We ran LC-ωPBE-D3(BJ)/SMD//B3LYP-D4 on the aqueous cleavage of the Si-N bond of Si(OH)3-NHSi(NH2)3 (a cluster model of silicon nitride) by F⁻ (3 further explicit waters, etchant at 1 mol/L, associative path) (remark: this method missed its lab check; ωB97M-V's Si-N barriers are far below those from measured etch rates) and found that its ΔG‡(25 °C, largest rise from reactants or any earlier minimum) is 75.2 kJ mol⁻¹ and its log10 of the pseudo-first-order Eyring rate constant per bond in s⁻¹ at 25 °C and 1 mol/L etchant is -0.4.

When the aqueous-phase oxidation of SiF₃-SnH₃ (a cluster representing SiGeSn) at the Si-Sn bond by the HO₂⁻ ion (3 further explicit waters, etchant at 1 mol/L, a second alternative to the lowest path found, multistep oxidation) is calculated with PBE0-D3(BJ)/SMD//B3LYP-D4 (remark: this method missed its lab check), the ΔG‡(25 °C, largest rise from reactants or any earlier minimum) is 45.9 kJ mol⁻¹.

When the aqueous oxidation of the SiH-Si back bond at a corner site of an H-capped Si10 cluster modelling silicon (111), by H₂O₂ with HCl (microsolvated by 3 additional waters, 1 M etchant with its components preassociated, oxidation in a single step) is calculated with PBE0-D3(BJ)/SMD//B3LYP-D4 (remark: this method missed its lab check), the ΔG‡(25 °C, largest rise from reactants or any earlier minimum) is 128.3 kJ mol⁻¹ and the lg(k/s⁻¹) per bond from Eyring theory at 25 °C and c(preassociated etchant) = 1 mol/L is -9.7.

We ran r²SCAN-D4/SMD//B3LYP-D4 on the aqueous cleavage of the Si-H bond of Si-H on the dimer of a nine-atom cage cut from Si(100) and capped with H (a cluster model of silicon) by NH2O⁻ (3 further explicit waters, etchant at 1 mol/L, associative path) (remark: this method missed its lab check) and found that its ΔG‡(25 °C, largest rise from reactants or any earlier minimum) is 73.5 kJ mol⁻¹ and its log10 of the pseudo-first-order Eyring rate constant per bond in s⁻¹ at 25 °C and 1 mol/L etchant is -0.1.

When ethylenediamine-promoted aqueous Si-C bond breaking by H2O in the Si(OSiH₃)₂(OH)-CH₃ cluster model of low-k carbon-doped oxide (3 extra explicit H2O, [etchant] = 1 M, associative pathway) is calculated with ωB97M-V/C-PCM//B3LYP-D4 (remark: this method missed its lab check), the ΔG‡(25 °C, largest rise from reactants or any earlier minimum) is 152.6 kJ mol⁻¹ and the log10 of the pseudo-first-order Eyring rate constant per bond in s⁻¹ at 25 °C and 1 mol/L etchant is -13.9.

We ran r²SCAN-D4/SMD//B3LYP-D4 on the aqueous oxidation of the Si-Si bond of Si(NH2)3-SiH3 (a cluster model of silicon-rich nitride) by H2O2 (extra explicit H2O: 3, etchant: 1 mol/L, reaction type: multistep oxidation) (remark: this method missed its lab check) and found that its ΔG‡(25 °C, largest rise from reactants or any earlier minimum) is 39.0 kJ mol⁻¹ and its log10 of the pseudo-first-order Eyring rate constant per bond in s⁻¹ at 25 °C and 1 mol/L etchant is 6.0.

We ran r²SCAN-D4/SMD//B3LYP-D4 on the oxidation of the Si-Si bond in the silicon cluster model SiH(SiH₃)₂-SiH₃ by H₂O₂ in aqueous solution (1 further explicit water, etchant at 1 mol/L, an alternative to the lowest path found, one-step oxidation) (remark: this method missed its lab check) and found that its ΔG‡(25 °C, largest rise from reactants or any earlier minimum) is 129.2 kJ mol⁻¹.

When HF-induced Si–O scission of Si(OH)₃-OSi(NH₂)₃ (SiON cluster model) in water (3 extra explicit H2O, [etchant] = 1 M, associative pathway) is calculated with ωB97M-V/SMD//B3LYP-D4 (remark: this method missed its lab check), the ΔG‡(25 °C, largest rise from reactants or any earlier minimum) is 42.1 kJ mol⁻¹, the log10 of the pseudo-first-order Eyring rate constant per bond in s⁻¹ at 25 °C and 1 mol/L etchant is 5.4 and the Eyring log(k2/M⁻¹ s⁻¹) per bond at 25 °C and infinite dilution is 8.1.

When the cleavage of the Si–Ge bond by aqueous HF₂⁻ in the Si(GeH₃)(OH)F-GeH₃ cluster model of SiGe (3 extra explicit H2O, [etchant] = 1 M, associative pathway) is calculated with PBE0-D3(BJ)/SMD//B3LYP-D4 (remark: this method missed its lab check; the vibrations don't confirm a saddle; ωB97M-V's barriers for Ge and SiGe are far above those from measured etch rates), the ΔG‡(25 °C, largest rise from reactants or any earlier minimum) is 43.4 kJ mol⁻¹ and the log10 of the pseudo-first-order Eyring rate constant per bond in s⁻¹ at 25 °C and 1 mol/L etchant is 5.2.

When the aqueous cleavage of the Si-N bond of Si(NH2)2-NH in the ring Si(NH2)2NH(SiH2NH)3 (a cluster model of silicon nitride) by HF with H3O⁺ (3 further explicit waters, etchant at 1 mol/L, its parts already together, associative path) is calculated with ωB97M-V/C-PCM//B3LYP-D4 (remark: this method missed its lab check; another path, with a much lower barrier, may be taken instead; ωB97M-V's Si-N barriers are far below those from measured etch rates), the ΔG‡(25 °C, largest rise from reactants or any earlier minimum) is 41.4 kJ mol⁻¹ and the lg(k/s⁻¹) per bond from Eyring theory at 25 °C and c(preassociated etchant) = 1 mol/L is 5.5.

When the aqueous cleavage of the Zr-O bond of ZrF3-OSi(OH)3 (a cluster model of a silicate of Zr) by OH⁻ (3 further explicit waters, etchant at 1 mol/L, hydrolysis) is calculated with PBE0-D3(BJ)/SMD//B3LYP-D4 (remark: this method missed its lab check; the metal has fewer neighbors than in many solids, so may react far more easily than its film; the metal may hold too few waters; ωB97M-V's barriers on metals are below measured ones; forms with a further bridge, which can be much lower, were left out), the ΔG‡(25 °C, largest rise from reactants or any earlier minimum) is 40.0 kJ mol⁻¹ and the log10 of the pseudo-first-order Eyring rate constant per bond in s⁻¹ at 25 °C and 1 mol/L etchant is 5.8.

We ran ωB97M-V/C-PCM//B3LYP-D4 on the aqueous cleavage of the Si-O bond of Si(OH)3-OPO(OH)2 (a cluster model of phosphosilicate glass) by HF with HCl (with 3 extra waters treated explicitly, 1 mol L⁻¹ preassembled etchant, via an associative path other than the lowest path identified) (remark: this method missed its lab check) and found that its ΔG‡(25 °C, largest rise from reactants or any earlier minimum) is 52.3 kJ mol⁻¹.

When the aqueous W–O cleavage reaction between NH₂OH (reacting at its O site) and WO₂(OH)-OWO₂OH (a molecular model of WO₃) (extra explicit H2O: 3, etchant: 1 mol/L, path: alternative to lowest found, mechanism: metal binds incoming group first) is calculated with ωB97M-V/SMD//B3LYP-D4 (remark: this method missed its lab check; the metal has fewer neighbors than in many solids, so may react far more easily than its film; the metal may hold too few waters; ωB97M-V's barriers on metals are below measured ones; forms with a further bridge, which can be much lower, were left out), the ΔG‡(25 °C, largest rise from reactants or any earlier minimum) is 47.5 kJ mol⁻¹.

When the aqueous cleavage of the Si-Sb bond of SiH2(OH)-SbH2 (a cluster model of antimony-doped silicon) by OH⁻ with N(CH3)4⁺ (with 3 extra waters treated explicitly, 1 mol L⁻¹ preassembled etchant, direct pathway involving no adduct) is calculated with LC-ωPBE-D3(BJ)/SMD//B3LYP-D4 (remark: this method missed its lab check), the ΔG‡(25 °C, largest rise from reactants or any earlier minimum) is 56.9 kJ mol⁻¹ and the lg(k/s⁻¹) per bond from Eyring theory at 25 °C and c(preassociated etchant) = 1 mol/L is 2.8.

When the oxidation of the Si-Si bond in the silicon cluster model SiH(OH)₂-SiH₃ by H₂SO₅ in aqueous solution (microsolvated by 3 additional waters, 1 M etchant with its components preassociated, oxidation in a single step) is calculated with ωB97M-V/C-PCM//B3LYP-D4 (remark: this method missed its lab check), the ΔG‡(25 °C, largest rise from reactants or any earlier minimum) is 79.6 kJ mol⁻¹ and the lg(k/s⁻¹) per bond from Eyring theory at 25 °C and c(preassociated etchant) = 1 mol/L is -1.1.

When the H₃PO₄-assisted Si(NH₂)₂F-NHSiH₃ + H2O reaction (aqueous Si–N cleavage, silicon nitride cluster model) (3 extra explicit H2O, [etchant] = 1 M, associative pathway) is calculated with ωB97M-V/SMD//B3LYP-D4 (remark: this method missed its lab check; probably overstates the barrier, as another protonated group would leave first; another of the molecules may react from a side branch more easily; ωB97M-V's Si-N barriers are far below those from measured etch rates), the ΔG‡(25 °C, largest rise from reactants or any earlier minimum) is 58.0 kJ mol⁻¹ and the log10 of the pseudo-first-order Eyring rate constant per bond in s⁻¹ at 25 °C and 1 mol/L etchant is 2.6.

We ran ωB97M-V/C-PCM//B3LYP-D4 on the aqueous cleavage of the Si-C bond of Si(OH)2F-CH2SiH3 (a cluster model of SiC or SiCO) by OH⁻ with N(CH3)4⁺ (reactants plus 3 explicit H2O, preformed etchant complex conc. 1 M, associative mechanism) (remark: this method missed its lab check) and found that its ΔG‡(25 °C, largest rise from reactants or any earlier minimum) is 110.3 kJ mol⁻¹ and its lg(k/s⁻¹) per bond from Eyring theory at 25 °C and c(preassociated etchant) = 1 mol/L is -6.5.

We ran ωB97M-V/C-PCM//B3LYP-D4 on the aqueous cleavage of the Si-Si bond of SiH2(OH)-SiH3 (a cluster model of silicon) by water (helped by H3PO4) (3 further explicit waters, etchant at 1 mol/L, an alternative to the lowest path found, associative path) (remark: this method missed its lab check) and found that its ΔG‡(25 °C, largest rise from reactants or any earlier minimum) is 131.3 kJ mol⁻¹.

When the aqueous oxidation of the Si-H bond of Si(OH)-H on an edge of a ten-atom cage cut from silicon and capped with H, as on a (100) face (a cluster model of silicon) by H2O2 with HCl (3 further explicit waters, etchant at 1 mol/L, its parts already together, an alternative to the lowest path found, one-step oxidation) is calculated with r²SCAN-D4/SMD//B3LYP-D4 (remark: this method missed its lab check), the ΔG‡(25 °C, largest rise from reactants or any earlier minimum) is 62.2 kJ mol⁻¹.

We ran ωB97M-V/C-PCM//B3LYP-D4 on the splitting of the Hf–N bond of HfF₃-NHHf(OH)₃ (a molecular model of the oxidised surface of hafnium nitride) on reaction with HCl in water (1 M pre-complexed etchant, +3 explicit H2O, new metal-ligand bond forms first) (remark: this method missed its lab check; the metal has fewer neighbors than in many solids, so may react far more easily than its film; the metal may hold too few waters; ωB97M-V's barriers on metals are below measured ones; forms with a further bridge, which can be much lower, were left out) and found that its ΔG‡(25 °C, largest rise from reactants or any earlier minimum) is 76.1 kJ mol⁻¹ and its lg(k/s⁻¹) per bond from Eyring theory at 25 °C and c(preassociated etchant) = 1 mol/L is -0.5.

When the aqueous oxidation of the Si-As bond of SiH2(OH)-AsH2 (a cluster model of arsenic-doped silicon) by H2O2 with F⁻ (3 additional explicit water molecules, 1 M preassociated etchant, stepwise oxidation) is calculated with ωB97M-V/SMD//B3LYP-D4 (remark: this method missed its lab check), the ΔG‡(25 °C, largest rise from reactants or any earlier minimum) is 71.4 kJ mol⁻¹ and the lg(k/s⁻¹) per bond from Eyring theory at 25 °C and c(preassociated etchant) = 1 mol/L is 0.3.

We ran LC-ωPBE-D3(BJ)/SMD//B3LYP-D4 on the cleavage of the Sc–N bond by aqueous HF₂⁻ in the ScCl₂(H₂O)-NHSc(OH)₂(H₂O) cluster model of ScN (1 M etchant, 3 more waters treated explicitly, bond from the metal to the incoming group forms first) (remark: this method missed its lab check; rough, as its top isn't a saddle; the metal has fewer neighbors than in many solids, so may react far more easily than its film; the metal may hold too few waters; ωB97M-V's barriers on metals are below measured ones; forms with a further bridge, which can be much lower, were left out) and found that its ΔG‡(25 °C, largest rise from reactants or any earlier minimum) is 57.6 kJ mol⁻¹ and its log10 of the pseudo-first-order Eyring rate constant per bond in s⁻¹ at 25 °C and 1 mol/L etchant is 2.7.

We ran r²SCAN-D4/SMD//B3LYP-D4 on the aqueous cleavage of the Si-H bond of SiH2(SiH3)-H (a cluster model of silicon) by HF2⁻ with NH4⁺ (3 further explicit waters, etchant at 1 mol/L, its parts already together, associative path) (remark: this method missed its lab check) and found that its ΔG‡(25 °C, largest rise from reactants or any earlier minimum) is 69.7 kJ mol⁻¹ and its lg(k/s⁻¹) per bond from Eyring theory at 25 °C and c(preassociated etchant) = 1 mol/L is 0.6.

When the Si–H bond-breaking reaction of the model silicon cluster Si(SiH₃)₃-H with water in the aqueous phase (in neat water with 2 additional explicit waters, direct route without adduct formation) is calculated with r²SCAN-D4/SMD//B3LYP-D4 (remark: this method missed its lab check), the ΔG‡(25 °C, largest rise from reactants or any earlier minimum) is 131.6 kJ mol⁻¹ and the common logarithm of the transition-state theory (TST) rate per bond per second in pure water at 25 °C is -10.3.